DFT results

## H-decorated O vacancy near the interface of amorphous SiO2 on amorphous InGaZnO4 (interface model 2), distance from interface 1 into the amorphous InGaZnO4: 2.3 Å
HISS results
remark: one site in one model; the defect moves or rebonds away from this site; an unsure charge correction; a lower structure may be missing; the passivant doesn't stay bonded at the defect; a nearby site is lower; a lower state of another sort isn't counted; includes a wider rearrangement of the stack; not checked against measurements
energy gain on capture of a free H atom (positive if bound), Fermi level at the a-InGaZnO4 valence band maximum: 5.76 eV
binding energy with respect to atomic H (positive = exothermic binding) at E_F = E_V + E_g/2 of amorphous InGaZnO4: 3.99 eV
H binding energy with E_F at the conduction band edge of a-InGaZnO4 (free-atom reference, positive = bound): 2.21 eV